Calculated properties

formula; symmetry; system; functional; remark; ΔEf [eV/atom]
Pt5Cu; Amm2; -; SevenNet-l3i5 (machine-learned potential); -; -0.02
CuIrWNb; Pmm2; -; DFT-LDA; -; -0.12
TaCr8; I4/mmm; -; GGA-PBEsol; -; 0.04
Li3BiSe4; I4/mmm; -; GGA-PBEsol; -; -0.63
Sn2WS3Te2Se; Cm; -; rev-vdW-DF2; -; -0.29
Nb2Ta2SrO11; Cm; -; GGA-PBEsol; -; -2.89
PtRh2Y3; P4/mmm; -; HSE; -; -1.13
InAgIrMg; P-43m; -; DFT-LDA; doubtful: it includes the strain energy of another functional's geometry; -0.22
CuNiLa2; Amm2; -; HSE; doubtful: it includes the strain energy of another functional's geometry; -0.24
MnAu4; C2/m; -; r²SCAN; "not the ground state; doubtful: it includes the strain energy of another functional's geometry"; -0.15
Cd2PbSSe2; Cm; -; PET-OMat-S+D3(BJ) (machine-learned potential); -; -0.49
ordered La2GeS0.5Se0.5; Imma; Imma ordering, 46% unlike pairs; HSE; doubtful: it includes the strain energy of another functional's geometry; -1.65